Formula	Symmetry	Case	Functional	Remark	Energy relative to the Pa-3 structure [meV/atom]
rutile hafnia	-	starting from the Imma phase	PBEsol	-	-104.2
ruthenium(IV) oxide	I4₁/amd, no. 141	-	WC	doubtful: it includes the strain energy of another functional's geometry	166.1